First-principles data

- amorphous SiO2 with 2.1 OSiMe3 and 2.1 OH per nm², band of the bend of OH bonded to Si (mixed with the Si-O stretch of OH bonded to Si; motion of the slab's own bonds; one mode per cell), 1.5 nm² cell: rev-vdW-DF2 (remark: not checked against measurements; one small patch, and a learned potential made the glass) infrared intensity (per cell, field normal to the surface) 0.0 km/mol